Simulation summary

atomic Cl on Cl-precovered (5.9 nm⁻²) Al/Rh-terminated RhAl(110), in-plane cell area 1.01 nm²
functional: rev-vdW-DF2
nearest-neighbour Cl_ads–Al_surf distance: 2.32 Å
nearest-neighbour Cl_ads–Rh_surf distance: 2.60 Å